Simulation summary

CdSrBa2Te4 in Cmmm by HSE06 → volume 39.2 Å³/atom
AgGaOS in P21/c by GGA-PBEsol → volume 17.8 Å³/atom